DFT results

* KNdTe2(0001)/barium chloride (001) interface, coincidence cell 3: r2SCAN+rVV10 work of separation 0.634 J m⁻², minimum interfacial distance 2.89 Å, interface dipole Δ -1.69 eV
* calcium selenide (100)/cadmium metaarsenate (10-10) heterointerface, coincidence cell 2: r2SCAN+rVV10 with HSE06 band edges band offset VBM(CaSe) − VBM(CdAs2O6) 3.32 eV, band offset CBM(CaSe) − CBM(CdAs2O6) 1.95 eV
* monolayer TiS3 on RhTe2: r2SCAN+rVV10 with HSE06 band edges (remark: this method failed a lab check: a barrier's change between two contacts, against spectra) electron Schottky barrier 0.507 eV, hole Schottky barrier 0.608 eV
* molybdenum disilicide (001)/vanadium phosphide (10-10) interface: r2SCAN+rVV10 work of separation 3.18 J m⁻², minimum interfacial distance 2.50 Å, interfacial contact potential -0.263 eV
* tetrapalladium sulfide (110)/molybdenum mononitride (10-11) interface, coincidence cell 3: r2SCAN+rVV10 work of separation 3.09 J m⁻², minimum interfacial distance 2.02 Å, interfacial contact potential 1.04 eV
* niobium ditelluride (20-1)/tungsten monoboride (001) interface: r2SCAN+rVV10 work of separation 1.42 J m⁻², minimum interfacial distance 2.77 Å, interfacial contact potential 0.398 eV
* zirconium triselenide (101)/hexagonal silicon nitride (10-10) interface: r2SCAN+rVV10 work of separation 0.707 J m⁻², minimum interfacial distance 2.30 Å, interface dipole Δ -0.824 eV
* zinc selenide–magnesium selenide heterointerface on a (001) Zn0.5Mg0.5Se substrate: HSE06+SOC band offset CBM(MgSe) − CBM(ZnSe) 0.468 eV, band offset VBM(ZnSe) − VBM(MgSe) 0.928 eV, calculated band gap Eg of ZnSe 2.15 eV, calculated band gap Eg of MgSe 3.54 eV